DFT results

1. SnHg3Se4 (I-42m): HSE06 computed band gap 0.74 eV
2. U2Co3Si (P63/mmc), nickel replacing cobalt (NiCo), 16.7% Ni: LDA (remark: doubtful) net spin moment of the cell 0.000 μB, largest spin moment on one atom 0.000 μB
3. CsLi5Bi2 (P3m1): TASK hole mass (harmonic mean over directions) 0.512 m_e
4. CsZn2BO3Cl2 (R32): r2SCAN lattice constant a 4.992 Å, lattice constant c 28.93 Å
5. Hf2S3 (R-3): r2SCAN density of states within about 0.4 eV of the Fermi level 0.363 states/eV per atom
6. CsZn4PAs2 (P4/mmm): r2SCAN lattice constant a 4.133 Å, lattice constant c 10.57 Å, density 5.293 g/cm³, mean distance to the nearest neighbour 2.652 Å, mean distance from Zn to its 4 nearest neighbours 2.532 Å
7. InGa2Sn (P4/nmm), (100) slab, 9.8 Å film: TM density of states within about 0.2 eV of the Fermi level 0.492 states/eV per atom
8. Zn2ZrF8 (C2/m), (001) slab, 8.5 Å film: HSE06 computed smallest direct gap 7.236 eV
9. CaZrIr2 (P4/mmm), neutral calcium-on-zirconium antisite (CaZr), 32-atom cell: HISS density of states within about 0.4 eV of the Fermi level 0.280 states/eV per atom
10. Y2Pd3CuGa4 (P-4m2), neutral vacant yttrium site (VY), 30-atom cell: PBEsol density of states within about 0.4 eV of the Fermi level 0.551 states/eV per atom
11. In5GaP3As3 (Cm), neutral vacant indium site (VIn) (site 4 of 5), 36-atom cell, from the pure elements: vdW-DF-C09 (remark: doubtful: it includes the strain energy of another functional's geometry) defect formation energy 3.64 eV
12. AlNbCN (P3m1), neutral Nb interstitial, 36-atom cell: r2SCAN largest shift of a host atom 1.931 Å
13. KLi2As (R-3m): HSE06 volume 23.7 Å³ per atom
14. La2PbCl2 (P-3m1), neutral Cl interstitial, 30-atom cell: r2SCAN+D3(BJ) (remark: doubtful: the result may have an error that comes from the set-up or the analysis) largest shift of a host atom 2.639 Å
15. InSn3Se4 (P4/mmm), neutral tin-on-selenium antisite (SnSe) (next to 1 In and 5 Sn), 32-atom cell: r2SCAN+SOC density of states within about 0.4 eV of the Fermi level 0.267 states/eV per atom
16. Pt5In (Cmmm), (010) surface, 17.9 Å film: optB88-vdW (remark: doubtful: it includes the strain energy of another functional's geometry) surface energy 2.09 J/m²
17. Fr2Na3I5 (C2/m): PBEsol lattice constant a 17.25 Å, lattice constant b 4.950 Å, lattice constant c 12.27 Å, density 4.443 g/cm³, mean distance to the nearest neighbour 3.277 Å, β of the conventional cell 124.9 °
18. Al4Ta2C5 (C2/m), neutral C vacancy (next to 3 Al and 3 Ta), 33-atom cell: r2SCAN mean outward shift of the defect site's first shell of neighbours 0.099 Å, largest shift of a host atom 0.131 Å
19. LaNi6Si4 (P-6m2): r2SCAN lattice constant a 6.618 Å, lattice constant c 3.767 Å
20. Mg2Sc3Ni2 (Cmmm): r2SCAN volume 19.5 Å³ per atom
21. Fe5Co3PdNi (P4mm), (110) surface, 5.7 Å film: HSE06 net moment 2.20 μB per atom
22. TiPo (P63/mmc), (11-20) slab, 5.6 Å film: TM density of states within about 0.4 eV of the Fermi level 1.119 states/eV per atom
23. Sc5Si3 (P63/mcm), Ta substituting for Sc (8-fold site), 1 in 30: r2SCAN density of states within about 0.4 eV of the Fermi level 0.619 states/eV per atom
24. TaNb2Si2 (P4/mbm): MS-B86bl density of states within about 0.4 eV of the Fermi level 0.532 states/eV per atom, energy of mixing from Nb3Si2 and Ta3Si2 in the P4/mbm structure -23.08 meV/atom
25. Mo3Cr (P4/mmm), tungsten replacing molybdenum (WMo) (14-fold site), 1 in 24: OFR2 density of states within about 0.4 eV of the Fermi level 0.705 states/eV per atom
26. Sc3ZnO (P63/m), fluorine replacing oxygen (FO), 1 in 6: HSEsol density of states within about 0.4 eV of the Fermi level 0.727 states/eV per atom
27. VGa4 (Im-3m): PBEsol computed band gap 0.00 eV
28. LaVO4 (I41/a), (001) surface, 14.8 Å film: HSE06 computed smallest direct gap 4.624 eV
29. Hf2ZrNbN4 (I-4m2), (100) slab, 11.2 Å film: PBEsol work function 2.52 eV
30. PuIr2Si2 (P4/nmm): HSE06 (remark: not the ground state) density of states within about 0.4 eV of the Fermi level 0.436 states/eV per atom, spin polarisation near the Fermi level 11.40 %, largest spin moment on one atom 4.796 μB
31. Cs2MnCl6 (Fm-3m): r2SCAN+rVV10 largest spin moment on one atom 3.002 μB
32. BaHfAs2 (P63/mmc), (11-20) slab, 8.0 Å film: PBEsol computed band gap 0.17 eV